Within vdW-DF3-opt2, TiRe₂S₄Se₂ (space group P3m1, trigonal) is found to have a density of states within about 0.2 eV of the Fermi energy of 0.593 states/eV per atom. La₂W₂C₃ (space group C2/m, monoclinic) was studied in r2SCAN meta-GGA, where its density of states within about 0.2 eV of the Fermi energy equals 0.320 states/eV per atom. Within TM, Cr₂In₂C (space group P6₃/mmc, hexagonal) is found to have a density of states within about 0.2 eV of the Fermi energy of 0.711 states/eV per atom, a degree of spin polarisation around EF of -7.49 % and a largest single-site spin moment (m_max) of 0.372 μB. B2 plutonium telluride was studied in DFT-LDA, where its density of states within about 0.2 eV of the Fermi energy equals 2.709 states/eV per atom, its average electron speed at the Fermi level equals 1.023 10⁵ m/s, its degree of spin polarisation around EF equals 89.16 %, its Voigt–Reuss–Hill shear modulus equals 40.99 GPa, its Young's modulus (Voigt–Reuss–Hill average) equals 104.4 GPa and its single-crystal elastic constant C11 equals 124.5 GPa. Mn3CoIn4 (space group P4/mmm) was studied in DFT (PBEsol), where its density of states within about 0.2 eV of the Fermi energy equals 0.660 states/eV per atom, its degree of spin polarisation around EF equals -19.74 %, its largest single-site spin moment (m_max) equals 2.935 μB, its magnetocrystalline anisotropy energy (positive for an easy axis) equals 0.205 meV atom⁻¹, its magnetocrystalline anisotropy energy per unit volume (positive values favor an easy axis) equals 2.057 MJ/m³ and its M_orb for the most magnetic atomic species equals 0.021 μB. Within HISS, Ba₃GeAlSn₂ (space group Imm2, orthorhombic) (-3% [100] uniaxial strain) is found to have a density of states within about 0.2 eV of the Fermi energy of 0.466 states/eV per atom, an energy relative to the unstrained structure of 6.621 meV atom⁻¹ and a uniaxial normal stress (compression negative) of -2.105 GPa. Within vdW-DF, VReSe3Te (space group Pm) is found to have a density of states within about 0.2 eV of the Fermi energy of 0.421 states/eV per atom. Fe₆Al₂O (space group Fm3̄m, cubic) (parallel spins) was studied in PBEsol+SOC, where its density of states within about 0.2 eV of the Fermi energy equals 1.202 states/eV per atom, its largest single-site spin moment (m_max) equals 1.335 μB and its maximum absolute local orbital moment equals 0.064 μB.